{"formula": "SnS-type monolayer of SnSiS2 (Si and S above, Sn and S below)", "case": "relaxed from a polar start", "xc": "DFT (LDA)", "remark": "not checked against measurements; another form is lower than the polar one", "calculated band-gap energy [eV]": 0.74}
{"formula": "SiO2(101) (α-cristobalite, 4.9 single silanols/nm²)", "case": "reaction O-SnCl3* + NH3 → O-SnCl2(NH2)* + HCl (co-reactant's ligand exchange; following O-H* + SnCl4 → O-SnCl3* + HCl; the grafted Sn is bonded to one O of the surface), 1.63 nm² cell", "xc": "r2SCAN+rVV10", "calculated band gap of the thin slab before the reaction step (surface states included) [eV]": 4.35, "calculated transition-state bandgap of the thin slab with surface states included [eV]": 4.77, "calculated HOMO–LUMO gap of the thin slab after reaction (including surface states, any gaseous by-product removed) [eV]": 4.61}
{"formula": "S-covered Rh(111) at a coverage of 16.1 S atoms/nm², starting from the clean surface", "case": "reaction S(g) → S(surface), 0.75 nm² cell", "xc": "RPBE//r2SCAN+rVV10", "remark": "r2SCAN+rVV10 missed its lab check; a rebuilt layer, which a real surface needn't reach; r2SCAN+rVV10's magnetism here may be an artefact", "integral reaction energy at this coverage, averaged from zero coverage [eV]": -3.78}
{"formula": "amorphous oxide with a metal composition of In:Ga:Zn = 5:1:6", "case": "O atom (bonded to 1 In, 1 Ga and 2 Zn; 3.66 Å from the defect) at interstitial H (charge -1; as H on metal; nearest metals Zn at 1.7 Å, In at 1.9 Å, Zn at 2.2 Å, Zn at 3.3 Å and Zn at 3.3 Å)", "xc": "HSE06 on r2SCAN geometries", "remark": "such values missed their lab check; a learned potential made the glass; usually not the lowest form at this charge", "NQCC C_Q for ¹⁷O [MHz]": -3.64}